Computed values

| Formula | Symmetry | System | Method | Remark | Result |
|---|---|---|---|---|---|
| TiSnBa₂O₆ | Fm3̄m | - | mBJ | doubtful | hole conductivity effective mass (directional harmonic mean) 1.410 m0 |
| WSSe | P-3m1 | sheet, 3 layers | DFT-LDA | - | hole conductivity effective mass (directional harmonic mean) 0.688 m0 |
| SnTiGeSiO₈ | P1 | - | DFT (PBEsol) | doubtful: two programs disagree under PBEsol | hole conductivity effective mass (directional harmonic mean) 3.520 m0; Hill-averaged Poisson ratio 0.073 |
| Ge₂SSe | P2₁/m | - | revPBE | - | hole conductivity effective mass (directional harmonic mean) 0.468 m0 |
| Al₂TeSe | - | ultrathin sheet | DFT (PBEsol) | - | hole conductivity effective mass (directional harmonic mean) 0.221 m0 |
| BiSbSe2Te | R3m | - | r2SCAN+rVV10 | - | hole conductivity effective mass (directional harmonic mean) 0.301 m0 |
| GaBAl₂As₂Sb₂ | Cm | - | r2SCAN meta-GGA | - | hole conductivity effective mass (directional harmonic mean) 0.150 m0 |
| InSc₄N₅ | I4/m | - | rev-vdW-DF2 | - | hole conductivity effective mass (directional harmonic mean) 0.447 m0 |
| Ga2AlInO6 | R3 | - | AM05 | - | hole conductivity effective mass (directional harmonic mean) 1.574 m0 |
| HfTiSi6O16 | C2 | - | r2SCAN meta-GGA | doubtful | hole conductivity effective mass (directional harmonic mean) 1.905 m0 |
| Ge₃Sn₂SiN₈ | C2 | - | DFT (PBE) | doubtful | hole conductivity effective mass (directional harmonic mean) 1.642 m0 |
| AlZnScO₄ | Imma | - | DFT-LDA | doubtful | hole conductivity effective mass (directional harmonic mean) 0.932 m0 |
| Sc2InGaO6 | R3 | - | DFT (PBEsol) | doubtful | hole conductivity effective mass (directional harmonic mean) 1.767 m0 |
| Zn4HfSnO8 | F-43m | - | DFT (PBEsol) | doubtful | hole conductivity effective mass (directional harmonic mean) 1.812 m0 |
| CdCaY₄Se₈ | F4̄3m | - | DFT-LDA | - | hole conductivity effective mass (directional harmonic mean) 0.477 m0 |
| GaAl₃As₂Sb₂ | Pmm2 | - | PBE+D3(BJ) | - | hole conductivity effective mass (directional harmonic mean) 0.152 m0 |
| Ta₂ScYO₈ | P2 | - | DFT (PBEsol) | doubtful | hole conductivity effective mass (directional harmonic mean) 2.817 m0 |
| SnGeBi₄Te₈ | C2/m | ultrathin sheet, thickness 1 layer | DFT-LDA | - | hole conductivity effective mass (directional harmonic mean) 0.615 m0 |
| Li₂GeSe₃ | Cc | - | AM05 | - | hole conductivity effective mass (directional harmonic mean) 0.577 m0 |
| InGa3Sb4 | P-43m | - | mBJ | - | hole conductivity effective mass (directional harmonic mean) 0.085 m0 |
| MoSSe | C2/m | - | PBE+D3(BJ) | - | hole conductivity effective mass (directional harmonic mean) 0.833 m0 |
| Ag4SeSO8 | F222 | - | mBJ | - | hole conductivity effective mass (directional harmonic mean) 2.872 m0 |
| MoTeSe | C2/m | - | GLLB-SC | - | hole conductivity effective mass (directional harmonic mean) 1.265 m0 |
| Cd2Zn2SeS3 | Fmm2 | - | GLLB-SC | - | hole conductivity effective mass (directional harmonic mean) 0.363 m0 |
| RbK₃H₄ | Pm3̄m | - | DFT (PBEsol) | - | hole conductivity effective mass (directional harmonic mean) 0.954 m0; Hill shear modulus 10.53 GPa; VRH Young's modulus 25.34 GPa; maximum zone-centre phonon frequency ω_max of the modelled cell 656.9 cm-1; RbH–KH mixing energy (Fm3̄m endmembers as reference) 6.537 meV atom⁻¹; Hill-averaged Poisson ratio 0.203 |
| Ga2AlAsSb2 | Imm2 | - | DFT (PBEsol) | doubtful: the gap is so narrow that the bands may be inverted | hole conductivity effective mass (directional harmonic mean) 0.058 m0 |
| KH₂OCl₃ | Pc | - | DFT (PBEsol) | doubtful | hole conductivity effective mass (directional harmonic mean) 6.957 m0 |
| δ-GaSe | P63mc | sheet, 1 layer | r2SCAN+D3(BJ) | - | hole conductivity effective mass (directional harmonic mean) 2.929 m0 |
| HfSSe | P2/m | ultrathin sheet, thickness 1 layer | DFT-LDA | - | hole conductivity effective mass (directional harmonic mean) 0.173 m0 |
| rock-salt SrS | Fm-3m | - | DFT-LDA | - | hole conductivity effective mass (directional harmonic mean) 0.470 m0 |
| NbBiCs₄Br₃Cl₉ | Cm | - | DFT (PBE) | - | hole conductivity effective mass (directional harmonic mean) 3.103 m0; Cs₄BiNbBr₁₂–Cs₄BiNbCl₁₂ mixing energy (R3̄m endmembers as reference) 3.725 meV atom⁻¹ |
| Sn₂HfS₆ | R3̄ | - | DFT (PBE) | - | hole conductivity effective mass (directional harmonic mean) 0.539 m0 |